{"compound": "gas-phase reaction WCl2(OiPr)4 → WCl2(OiPr)3 + OiPr", "method": "a collision-limit estimate on ωB97M-V//PBE0-D3(BJ)", "remark": "not checked against measurements", "upper limit of log10 k∞ (k∞ in s⁻¹) at 200 °C": -13.3, "upper limit of log10 k∞ (k∞ in s⁻¹) at 300 °C": -7.3, "upper limit of log10 k∞ (k∞ in s⁻¹) at 400 °C": -3.2}
{"compound": "the gas-phase ligand exchange IrF6 + SiCl4 → IrClF5 + SiCl3F", "method": "r2SCAN-D4//ωB97X-D3(BJ)", "remark": "not checked against measurements; strong spin-orbit coupling is left out", "transition-state enthalpy at 298 K (relative to the separated reactants, quartet path, step 1 of 2) [kJ/mol]": 91.9}